First-principles data

When cubic calcium zirconate [Pm-3m, no. 221] is calculated with PBEsol, the Poisson's ratio (Voigt–Reuss–Hill average) is 0.277, the longitudinal sound speed in the polycrystalline material is 8.090 km s⁻¹, the aggregate shear-wave velocity V_S is 4.496 km s⁻¹ and the Debye temperature Θ_D from the average sound velocity is 622.0 K.